We ran HSE06-D3(BJ)//r2SCAN+rVV10 on the etch step (*O)SiF3 + CF4(g) → *OCF3 + SiF4(g) (CF4 breaking the last Si-O back bond; once the site has reacted with 2 HF) on a-SiO2 (4.1 OH/nm²) (Si center with bond distances of 1.56, 1.57 and 1.57 Å to F and 1.60 Å to O before reaction, 1.60 Å bond cleaved, 1.45 nm² simulation cell) (remark: not checked against measurements; one patch of a glass that a learned potential made; one site of one small amorphous model; the surface is metastable, as it has a lower form) and found that its reactant adsorption energy (negative if bound) is -0.17 eV, its relative energy of the separated products (separated reactants = 0) is 0.19 eV, its E(separated products) − E(separated reactants) at the best site found is 0.04 eV and its energy of the adsorbed products relative to the separated reactants is -0.04 eV.